Computed values

## Ga<sub>2</sub>Co<sub>2</sub>Mn<sub>4</sub>C (I4/mmm)
r2SCAN meta-GGA results
net magnetization: 1.64 μB per atom

## GaLiH<sub>4</sub> (Cc)
r2SCAN meta-GGA results
net magnetization: 0.00 μB per atom

## Sm-Mg-Zn compound Sm2Mg11Zn3 (P4/mmm)
r2SCAN meta-GGA results
remark: 4f moments left out
net magnetization: 0.00 μB per atom

## Li<sub>2</sub>GeO<sub>3</sub> (C2/m)
r2SCAN0 results
net magnetization: 0.00 μB per atom

## Co3Pt4Cu (I4/mmm)
r2SCAN meta-GGA results
remark: the magnetic order is undecided
net magnetization: 1.00 μB per atom

## Cu<sub>4</sub>Pt<sub>5</sub>Sb (C2/m)
r2SCAN meta-GGA results
net magnetization: 0.00 μB per atom

## BeZr<sub>2</sub>B<sub>3</sub> (P-6m2)
r2SCAN meta-GGA results
net magnetization: 0.00 μB per atom

## NbIBr<sub>3</sub> (Cc)
r2SCAN+D4 results
net magnetization: 0.00 μB per atom

## ZnNiTi<sub>2</sub>C<sub>2</sub> (P4mm)
r2SCAN meta-GGA results
net magnetization: 0.00 μB per atom

## Ni2TiSi (Fm-3m)
DFT (PBE) results
net magnetization: 0.00 μB per atom

## ThHgF<sub>6</sub> (P2<sub>1</sub>/m)
r2SCAN meta-GGA results
net magnetization: 0.00 μB per atom

## ordered Cs<sub>0.5</sub>Rb<sub>1.5</sub>O (P-4m2)
r2SCAN+rVV10 results
net magnetization: 0.00 μB per atom